Q: What does HSE12s give for trigonal SrMgCu2Ag2 (space group P-3m1) (remark: without LO-TO splitting)?
A: The top zone-centre optical mode is 192 1/cm.

Q: What does HSE06 hybrid DFT give for rhombohedral YCuSTe (space group R-3m) (remark: without LO-TO splitting)?
A: The top zone-centre optical mode is 296 1/cm.

Q: What does PET-OMAD-S (machine-learned potential) give for tetragonal LaAgOS (space group P4/nmm) (remark: without LO-TO splitting)?
A: The top zone-centre optical mode is 394 1/cm.

Q: What does GGA-PBEsol give for Ba3SSe2 (space group P-3m1) (remark: without LO-TO splitting)?
A: The top zone-centre optical mode is 205 1/cm.

Task: estimate the r2SCAN meta-GGA result for tetragonal NaCdPO4 (space group I-4) (remark: without LO-TO splitting).
Answer: top zone-centre optical mode 1017 1/cm

Task: estimate the r2SCAN meta-GGA result for monoclinic Ba2GeS4 (space group P21/m) (remark: without LO-TO splitting).
Answer: top zone-centre optical mode 406 1/cm

Q: What does r2SCAN meta-GGA give for tetragonal ordered Ba0.5Sr0.5CuSF (space group P4mm) ([110], [001] shear strain component = +3.6%) (remark: without LO-TO splitting)?
A: The top zone-centre optical mode is 311 1/cm.

Q: What does r2SCAN meta-GGA give for AcSBr (space group P4/nmm) (+2.4% uniaxial strain along [001], other dimensions held) (remark: without LO-TO splitting)?
A: The top zone-centre optical mode is 247 1/cm.